Simulation summary

trigonal Ag2 Al4 Cu1 Ni1 (P3m1) by TPSS → calculated bandgap energy 0.0 eV